First-principles data

Task: estimate the HISS result for the hexagonal Sr6SiSn2(10-10) surface [P-62m] (22.4-Å-thick slab) (remark: doubtful: it includes the strain energy of another functional's geometry).
Answer: surface energy σ 0.61 J m-2

Task: estimate the PBEsol+DMFT result for a (100) film of Pt5Ag6 (about 9 Å thick ({211} on the underlying cubic axes), with Pd for the outermost Pt).
Answer: largest lasting magnetic moment of any d shell in the paramagnetic regime 0.016 Bohr magnetons, largest instantaneous d-electron local moment 0.515 Bohr magnetons and mass enhancement m*/m 1.004